First-principles data

At the TM level, Ag3V (No. 221) shows a mean density of states in a window of roughly ±0.2 eV centred on EF of 0.576 states/eV per atom, a Fermi-surface average of vF of 3.912 10⁵ m/s, a spin polarisation near the Fermi level of 17.47 % and a highest spin moment of any atom of 2.597 μB.
According to v2-sregTM, Cu4AuCa2As3 (No. 115) (+2.4% equibiaxial strain in (001), other strain components zero) has a mean density of states in a window of roughly ±0.2 eV centred on EF of 0.328 states/eV per atom.
According to OFR2, Al2Co3 (No. 123) (biaxially strained by +0.5% in the (001) plane) has a mean density of states in a window of roughly ±0.2 eV centred on EF of 0.620 states/eV per atom, a spin polarisation near the Fermi level of -20.64 % and a highest spin moment of any atom of 1.886 μB.
At the PBEsol level, SnGaFeZr6 (No. 174) (biaxially strained by -3% in the (0001) plane) shows a mean density of states in a window of roughly ±0.2 eV centred on EF of 1.258 states/eV per atom, an energy difference ΔE with respect to the unstrained lattice of 15.02 meV/atom and an average in-plane stress (tensile positive) of -3.429 GPa.